{"formula": "free pair of neutral bromine and lanthanum atoms", "case": "spin treatment: unrestricted, state: lowest found", "xc": "scalar-relativistic r²SCAN", "net number of unpaired spins at a separation of 0.8 Å": 0.00, "net number of unpaired spins at a separation of 0.9 Å": 0.00, "net number of unpaired spins at a separation of 1 Å": 0.00, "net number of unpaired spins at a separation of 1.1 Å": 0.00, "net number of unpaired spins at a separation of 1.2 Å": 2, "net number of unpaired spins at a separation of 1.3 Å": 4}